compound	symmetry	system	functional	ionization energy [eV]	experiment
ScAlO3 (scandium aluminate)	R3c	(11-20) face, 10.1 Å thick film	PBEsol	6.67	-
Bi2O2Se	I4/mmm	(101) surface, 7.4 Å film	PBE	4.66	Bi2O2Se (I4/mmm): ionisation energy = 5.1 eV (n-type, valence band level)